First-principles data

crystal; system; method; remark; Bader charge of Hg (at the easiest hop's saddle) [e]; Bader volume of Hg (at the easiest hop's saddle) [Å³]; magnetic moment of Hg (at the easiest hop's saddle) [μB]; distance from Hg to its nearest atom (at the easiest hop's saddle) [Å]
additional mercury atom in the amorphous Pd78Cu6Si16 matrix; starting positions at the largest voids, after relaxation, mean over sites; DFT-r2SCAN; a learned potential made the glass; 0.11; 18.1; 0.0; 2.60